Calculated properties

We ran PBE on BaAl4 (I4/mmm) and found that its volume is 23.8 Å³ per atom.

When a zinc substitutional on aluminum in L21 NbRu<sub>2</sub>Al (1 in 8) is calculated with r2SCAN, the substitution energy is 1.54 eV.